Computed values

We ran PBEsol ΔSCF on r²SCAN+rVV10 geometries on a surface Ru atom (bonded to H and 9 Ru; level with the adsorbate-free surface's top heavy atom; one of 2 alike) beside reacted RuCp2 (split into C10H9Ru (on Ru) and H (on Ru)) on bare (0001)-oriented ruthenium surface (adsorption density 0.99 nm⁻²) (remark: its lab check passed, but had no case like this; other products may be lower) and found that its Ru 3d5/2 core-level binding energy (CLBE, Fermi-level reference, aligned to one measured peak) is 279.65 eV and its Ru 3d5/2 core-level shift with respect to the substrate line is -0.34 eV.